We ran r²SCAN-D4//ωB97X-D3(BJ) on the gas-phase dissociation Ni(OH)(dmamp) → Ni(dmamp) + OH (dmamp: 1-dimethylamino-2-methyl-2-propoxo) (remark: not checked against measurements) and found that its bond dissociation energy at 0 K is 4.34 eV.